First-principles data

TiSi2 (titanium disilicide) (Cmcm, No. 63), substitutional Ru on the Si site (Ru_Si), lowest-energy inequivalent site, rich limits bounded by the elemental phases or spontaneous vacancy formation, competing compounds not considered by RPBE on r2SCAN geometries (remark: not checked against measurements) -> solution energy of Ru under Ti-rich conditions, relative to bulk Ru -0.76 eV, solution energy of Ru under Si-rich conditions, relative to bulk Ru -0.07 eV
Mo3Al (Pm-3n), B trapped at a vacancy of Al, B next to 12 Mo, including the vacancy's formation, B taken from B2H6 with release of H2, removed Al referred to the pure element by DFT-r2SCAN (remark: not checked against measurements) -> dissolution energy neglecting zero-point vibrations 1.99 eV, heat of solution with zero-point correction 1.59 eV
added Ni atom in a-WO3, +3 charge state, Fermi level at the middle of the gap, averaged over supercells using the most stable site in each by DD-PBE0 on r2SCAN geometries (remark: not checked against measurements; a learned potential made the glass; charge or spin leaves the guest in some cells; the glass settled further in some cells; this method may prefer other sites) -> solution energy relative to a free nickel atom -6.41 eV
an extra Ge atom in amorphous SiBCN with 8% H, charge +4, Fermi level at mid-gap, mean over cells' lowest sites by PBEsol on r2SCAN geometries (remark: not checked against measurements; the glass is a bond-switching model; the guest binds to a flaw of the glass in some cells; charge or spin leaves the guest in some cells; the glass settled further in some cells; this method may prefer other sites) -> insertion energy relative to bulk Ge 4.64 eV, solution energy relative to a free germanium atom 0.49 eV
TiTaN2 (I41/amd), Be on Ti's site, an ordered alloy by RPBE on r2SCAN geometries (remark: not checked against measurements) -> Be impurity formation energy, referenced to bulk Be and bulk Ti 1.83 eV
Ti2CN (I4_1/amd, No. 141), substitutional Sn on the N site (Sn_N), ordered alloy by PBEsol on r2SCAN geometries (remark: not checked against measurements) -> solution energy of Sn relative to bulk Sn and N2 9.97 eV
IrO2 (P42/mnm), interstitial Mo by PBEsol on r2SCAN geometries (remark: not checked against measurements) -> heat of solution of Mo from bulk molybdenum 2.59 eV
MoSi2 (molybdenum disilicide) (I4/mmm, No. 139), bound H–vacancy pair, with the vacancy on the Si site,, 1 Mo and 4 Si around the H atom, energy to form the vacancy counted, H2 gas as the H source, removed Si placed in a pure Si reservoir by RPBE on rescaled r2SCAN geometries (remark: not checked against measurements; vacancy energies converge slowly with the cell's size in this crystal) -> dissolution energy neglecting zero-point vibrations 1.97 eV, energy of solution corrected for zero-point vibrations using r2SCAN frequencies 1.99 eV
Pd2Si (palladium silicide) (P-62m, No. 189), substitutional K on the Pd site (K_Pd), lowest-energy inequivalent site, rich limits bounded by the elemental phases or spontaneous vacancy formation, competing compounds not considered by PBEsol on r2SCAN geometries (remark: not checked against measurements) -> solution energy of K under Pd-rich conditions, relative to bulk K 2.97 eV, solution energy of K under Si-rich conditions, relative to bulk K 1.82 eV
TaB2 (tantalum diboride) (P6/mmm, No. 191), substitutional La on the Ta site (La_Ta) by RPBE on r2SCAN geometries (remark: not checked against measurements) -> La impurity formation energy, referenced to bulk La and bulk Ta 3.20 eV
RhAl (Pm-3m), Fe on Rh's site, rich limits set by the pure elements or spontaneous vacancies, ignoring other compounds by RPBE on r2SCAN geometries (remark: not checked against measurements) -> solution energy of Fe under Rh-rich conditions, relative to bulk Fe 1.10 eV, solution energy of Fe under Al-rich conditions, relative to bulk Fe -0.48 eV
an extra W atom in amorphous Si2N2O, charge +1, Fermi level at mid-gap, mean over cells' lowest sites by r2SCAN+rVV10 on r2SCAN geometries (remark: not checked against measurements; a learned potential made the glass; the guest binds to a flaw of the glass in some cells) -> insertion energy relative to bulk W 3.77 eV, solution energy relative to a free tungsten atom -4.58 eV